DFT results

formula; system; method; remark; adsorption energy (negative if bound) [eV]
MeSH adsorbed on amorphous SiO2 with 4.1 OH per nm²; coverage 0.69 × 10¹⁴ cm⁻², molecular state; HSE06-D3//r²SCAN+rVV10; "the same calculation in r2SCAN+rVV10 missed its lab check; one small patch, and a learned potential made the glass; the surface is metastable, as it has a lower form"; -0.72